Calculated properties

Al8CaLa3 (space group R3m, #160) by r2SCAN → 450 nm reflectance 60 %, 550 nm reflectance 63 %, 633 nm reflectance 61 %, 650 nm reflectance 62 %
Br2Cl4K2Rh (space group I4/mmm, #139) by r²SCAN+rVV10 → 450 nm reflectance 23 %, 550 nm reflectance 16 %, 633 nm reflectance 14 %, 650 nm reflectance 13 %
B2Cu2N3Y3 (space group I4/mmm, #139) by r2SCAN → 450 nm reflectance 23 %, 550 nm reflectance 22 %, 633 nm reflectance 38 %, 650 nm reflectance 42 %
HfPdAu (space group Cmmm) by r2SCAN → 450 nm reflectance 46 %, 550 nm reflectance 41 %, 633 nm reflectance 36 %, 650 nm reflectance 35 %
Mg8ZnGa2 (space group Immm) by r2SCAN → 450 nm reflectance 81 %, 550 nm reflectance 78 %, 633 nm reflectance 76 %, 650 nm reflectance 76 %
Au2NiSb6 (space group P-31m, #162) by r²SCAN+rVV10 → 450 nm reflectance 68 %, 550 nm reflectance 68 %, 633 nm reflectance 72 %, 650 nm reflectance 72 %
Ag2Mg3Y3Zn (space group P-62m, #189) by r2SCAN → 450 nm reflectance 63 %, 550 nm reflectance 63 %, 633 nm reflectance 66 %, 650 nm reflectance 67 %
BaBiC2O6 (space group C2/c, #15) by r2SCAN → 450 nm reflectance 9 %, 550 nm reflectance 36 %, 633 nm reflectance 38 %, 650 nm reflectance 38 %
CrGaRhTi (space group F-43m, #216) by r2SCAN → 450 nm reflectance 50 %, 550 nm reflectance 51 %, 633 nm reflectance 54 %, 650 nm reflectance 54 %
Zr5Fe4Ag (space group P4/mmm) by r2SCAN → 450 nm reflectance 52 %, 550 nm reflectance 52 %, 633 nm reflectance 53 %, 650 nm reflectance 53 %
Sc3CuGa5 (space group P-62m) by r2SCAN → 450 nm reflectance 53 %, 550 nm reflectance 53 %, 633 nm reflectance 54 %, 650 nm reflectance 54 %
Mg4RuIrSn2 (space group P-6m2) by r2SCAN → 450 nm reflectance 36 %, 550 nm reflectance 46 %, 633 nm reflectance 50 %, 650 nm reflectance 51 %